Computed values

| compound | system | theory | remark | result |
|---|---|---|---|---|
| Rh(C2H4)2(acac) adsorbed on Rh(111) precovered with 1.3 acac per nm² | 1.57 nm² cell, acac: acetylacetonate | rev-vdW-DF2 | - | net Bader charge on the adsorbate -0.39 e; work function change on adsorption -0.55 eV; highest harmonic wavenumber of the adsorbate 3108 cm-1 |
| amorphous Si$_{3}$N$_{4}$ functionalized with NH$_{2}$ (4.3/nm²) and NH (4.3/nm²) | etch step (*N)2(*NH)SiF + HCl(g) → (*N)2SiClF···*NH2 (HCl adding across the Si-N back bond (to *NH)), initial d(Si–F) = 1.61 Å and d(Si–N) = 1.70, 1.78, 1.82 Å at the reacting Si, cell area 1.16 nm² | r²SCAN+rVV10 | a proton is already shared or passed in the adsorbed state; one patch of a glass that a learned potential made; one site of one small amorphous model; the surface is metastable, as it has a lower form | zero-point correction to the adsorption energy before reaction 0.16 eV |
| a-InZnO (In:Zn = 1:5) | O atom (bonded to 1 In and 3 Zn; 3.89 Å from the defect) at interstitial H (charge -1; as a hydroxyl; nearest metals Zn at 2.5 Å, Zn at 2.6 Å, Zn at 2.6 Å, Zn at 2.7 Å and In at 2.7 Å) | r²SCAN | such values missed their lab check; a learned potential made the glass; it may ionize in a larger cell; metals trap two of the electrons, and in HSE06 such forms are almost never as stable as charge +1; includes a lasting rearrangement of the glass | quadrupole coupling C_Q of ¹⁷O -2.65 MHz; field-gradient asymmetry η 0.03 |
| zircon (ZrSiO$_{4}$) | Al-on-Si substitution neighboring a F-on-O substitution, charge -1, spin 1/2, about Cs symmetry, nucleus: Zr with 7 O at 2.16 to 2.34 Å and 1 F at 2.25 Å, with the most spin | PBEsol on HSE06 geometries | hardly checked against measurements for such a metal; much of the isotropic part may be the PAW potential's error; the isotropic part is numerically unsure by about 3 MHz; the orbital term is left out, and may be large; the isotropic part lacks core polarization | isotropic ⁹¹Zr hyperfine coupling a 95.6 MHz |